{"compound": "CaO6PbZr2", "space_group": "I-42m", "method": "r²SCAN", "harmonic mean of the directional hole effective masses [mₑ]": 1.289}
{"compound": "N8Si5Zr", "space_group": "Pm", "method": "LDA", "harmonic mean of the directional hole effective masses [mₑ]": 1.246}